Simulation summary

Bi2S2Se, neutral vacancy on the Se sublattice (V_{Se}) in a sheet, 35-atom cell
functional: DFT (LDA)
electron affinity χ: 4.95 eV